Q: What does rev-vdW-DF2 give for AbC/BcA-stacked PtSSe over HfS$_{2}$ (S, Pt and Se planes from the bottom up) (sites labeled bottom to top, uppercase for anions and lowercase for cations, strained to the same lattice parameter) (remark: not checked against measurements; sensitive to the choice of valence shells)?
A: The energy relative to AbC AbC stacking is 29.25 meV per unit cell and the interlayer spacing between the facing atomic planes is 3.004 Å.

Q: What does optB86b-vdW give for a parallel bilayer of MgCl$_{2}$ on HfS$_{2}$ midway between AbC AbC and AbC BcA stacking (sites labeled bottom to top, uppercase for anions and lowercase for cations, strained to the same lattice parameter) (remark: not checked against measurements)?
A: The energy relative to AbC AbC stacking is 14.95 meV per unit cell, the interlayer spacing between the facing atomic planes is 3.177 Å and the electrostatic potential step (vacuum above minus below) is 88.4 mV.